* HgIn2Se2Te2 in C2, Ga substituting for In (site 1 of 2), 1 in 10: PET-OMat-S+D3(BJ) (machine-learned potential) substitution energy -0.08 eV
* CaInB$_2$O$_6$ in R$\bar{3}$, no. 148, substitutional carbon impurity at the boron site (C$_{\mathrm{B}}$), sublattice concentration 1/8: GGA-PBEsol substitution energy 0.52 eV
* ordered Ta$_{0.5}$Nb$_{0.5}$W$_3$ in P4/mmm, no. 123, substitutional hafnium impurity at the tantalum site (Hf$_{\mathrm{Ta}}$), sublattice concentration 1/4: HSE substitution energy 0.79 eV
* L12 TaCo$_3$ in Pm$\bar{3}$m, no. 221, substitutional hafnium impurity at the cobalt site (Hf$_{\mathrm{Co}}$), sublattice concentration 1/24: r2SCAN+rVV10 substitution energy 1.30 eV